Simulation summary

| crystal | symmetry | system | functional | remark | result |
|---|---|---|---|---|---|
| Al6 Cu3 Hf2 Sc1 | C2/m, monoclinic | - | hybrid DFT (HSE06) | - | calculated bandgap energy 0.00 eV |
| Mo2Cu3Ni | P-6m2 | - | PET-OMat-S (machine-learned potential) | without LO-TO splitting | ω_max(Γ) 263 1/cm |
| O8 Sc4 Ti1 | C2/m, monoclinic | - | RS-DDH | - | calculated bandgap energy 4.97 eV |
| Ag1 Au1 Cu1 Ta1 Te4 | P222, orthorhombic | - | PET-MAD-S 1.6 (machine-learned potential) | - | frequency of the lowest Γ-point optical mode (negative values denote imaginary frequencies) 36.23 1/cm |
| Ba1 N3 V1 | Cmcm, orthorhombic | - | PET-MAD-S 1.6 (machine-learned potential) | - | frequency of the lowest Γ-point optical mode (negative values denote imaginary frequencies) -122.1 1/cm |
| CdHgS2 | I-42d | +0.5% biaxial strain in the (100) plane | Stillinger-Weber (force field) | without LO-TO splitting | ω_max(Γ) 366 1/cm |
| H1 Sn1 Zr3 | Pm3̄m, cubic | - | hybrid DFT (HSE06) | - | mean atomic volume 17.9 A^3/atom |
| C4 Hf1 Mo2 V1 | I4/mmm, tetragonal | on the lattice of HfNb2VC4 | hybrid DFT (HSE06) | - | D(E) averaged from about 0.2 eV below to about 0.2 eV above E_F 0.446 states/eV per atom |